DFT results

According to HSE, Ag2SiSe3 (space group Cc, No. 9) has a theoretical minimum direct band gap of 2.191 eV.
At the PBEsol0 level, GaAl6Sb4As3 (space group R3m) shows a theoretical minimum direct band gap of 1.572 eV.
At the HLE16 level, C2H2N2S (space group Pnma) (at 4 GPa) shows a theoretical minimum direct band gap of 2.241 eV.
At the PBE0 level, chalcopyrite GaCuTe2 (+1.5% axial strain in the [100] direction) shows a theoretical minimum direct band gap of 1.877 eV. As measured, unstrained GaCuTe2 (chalcopyrite, I-42d) has a band gap of 1.24 eV.
At the PBE0-1/3 level, Al4B3P7 (space group Imm2) shows a theoretical minimum direct band gap of 2.882 eV.
According to LAK, Cs6TeSO8F2 (space group F-43m, No. 216) (biaxially strained by +3% in the (111) plane) has a theoretical minimum direct band gap of 2.918 eV.
At the revM11 level, Al8As7Sb (space group I-42m, No. 121) shows a theoretical minimum direct band gap of 6.189 eV.
At the DFT-LDA level, ZnSr2F6 (space group I4/mmm, No. 139) shows a theoretical minimum direct band gap of 5.613 eV.
At the HSE level, GeO2 (space group C2/m) (+1% uniaxial strain along [001]) shows a theoretical minimum direct band gap of 5.577 eV, a strain-induced change in total energy of 0.186 meV atom⁻¹ and a uniaxial stress (+ tensile, − compressive) of 0.257 GPa. When unstrained GeO2 (rutile, P42/mnm) is measured, the optical gap is 5.35 eV (direct-allowed transition).
According to rVV10, C6H2Br2N2O (space group P212121) has a theoretical minimum direct band gap of 1.816 eV.
At the HISS level, C8H8N2O2 (space group C2/c) shows a theoretical minimum direct band gap of 3.951 eV.
At the r²SCANh level, Ga5As2Sb3 (space group I-4m2, No. 119) (+1.6% axial strain in the [110] direction) shows a theoretical minimum direct band gap of 0.712 eV.